Computed values

monoclinic Ga<sub>2</sub>S<sub>3</sub> [Cc, #9], Sn<sub>Ga</sub> center, 4a position with (x, y, z) = (0, 0.07, 0) by r2SCAN with HSE06 band edges => number of unpaired electrons per defect of charge +1 0.00, number of unpaired electrons per defect of charge 0 1, number of unpaired electrons per defect of charge -1 0.00
ordered SrSe<sub>0.2</sub>S<sub>0.8</sub>(010) slab [C2/m, #12], terminated by Sr<sub>5</sub>SeS<sub>4</sub> over Sr<sub>5</sub>SeS<sub>4</sub>, from the bulk band edges by r2SCAN+rVV10 => ionization potential (IP) 4.86 eV
GdNbO<sub>4</sub> [C2/c, #15], neutral V<sub>Nb</sub> center, Nb-rich by DFT-r2SCAN (remark: ends as O on Nb's site beside a vacancy of O) => formation energy before geometry optimization 18.55 eV, net magnetic moment change Δμ 1 μ_B
BaCuO<sub>7</sub>P<sub>2</sub>(001) slab [P-1, #2], terminated by BaO over PO<sub>2</sub>, from the bulk band edges by DFT-r2SCAN => ionization potential (IP) 5.69 eV
Mn<sub>2</sub>O<sub>8</sub>Sn<sub>3</sub>(31-1) slab [C2/m, #12], terminated by O over SnO<sub>2</sub>, from the bulk band edges by r2SCAN+U => E<sub>vac</sub> − E<sub>CBM</sub> 4.71 eV
As<sub>8</sub>HfO<sub>18</sub> [C2/c, #15], N<sub>O</sub> center, 8f lattice site located at 0.05, 0.46, 0.15 by r2SCAN with HSE06 band edges => emission linewidth at room temperature for electron capture by the 0 charge state 0.75 eV
CH3CsN2O [P212121], neutral H vacancy, site 4a at 0.16 0.23 0.44, H-rich by r2SCAN+rVV10 => E<sub>f</sub> 2.06 eV
FeO<sub>6</sub>Sr<sub>3</sub>Y(10-11) slab [R-3c, #167], terminated by half a plane of Fe over O, from the bulk band edges by DFT-HSE06 => ionization potential (IP) 5.42 eV